DFT results

β-Si3N4 (space group P63/m), Mg on Si's site next to Ti on Si's site, charge -1, C1 symmetry; RPBE at r²SCAN's lattice; average Mg–N bond length over 3 bonds to the defect Mg: 1.932 Å